Simulation summary

We ran ωB97X-D3(BJ) on the prereactive complex in the gas-phase abstraction reaction of CrO₂Cl₂ with SiCl₃ forming CrO₂Cl and SiCl₄ (S = 1/2) and found that its d(Cr–Cl) for the bond broken by the reaction is 2.10 Å, its Mayer bond index of the Cr-Cl bond that the reaction cleaves is 1.05, its d(Si–Cl) for the bond formed by the reaction is 4.55 Å and its Mayer bond order of the Si–Cl bond formed in the reaction is 0.00.